First-principles data

Task: estimate the r²SCAN result for the (110) face of C15 YRh2.
Answer: surface energy 1.94 J/m²

Q: What does the study of a defect (r2SCAN+rVV10, along one configuration coordinate) give for Ge on As's site in orpiment (As2S3) [P21/c]?
A: The room-temperature width of the acceptor's emission band is 0.44 eV and the defect's Huang-Rhys factor is 24.2.

Task: estimate the r²SCAN result for Mn2Si [Cmcm].
Answer: bulk modulus 132 GPa

Task: estimate the r2SCAN+rVV10 result for B-divanadium pentoxide.
Answer: bulk modulus 142 GPa
In the lab, V2O5 (Pmmn) shows a bulk modulus of 50 GPa.

Task: estimate the r²SCAN result for Ba6Ag5 [No. 71].
Answer: volume 37.0 Å³ per atom

Q: What does r²SCAN give for the (0001) face of Mg3Co6IrZnP6 [No. 166]?
A: The adsorption energy of whole CO2 in r2SCAN is -0.87 eV.

Q: What does r²SCAN give for the (100) face of normal spinel magnesium aluminium oxide?
A: The surface energy is 1.41 J/m².
In experiments on MgAl2O4 (spinel, Fd-3m), the mean surface energy is 1.8 J/m² (surface enthalpy, derived indirectly, oxide melt solution calorimetry).

Q: What does a learned potential give for Au2Al3Si [No. 224]?
A: The height above the crystal of the lowest other structure that a search finds, as a learned potential, and not DFT, relaxes both is -20 meV per atom.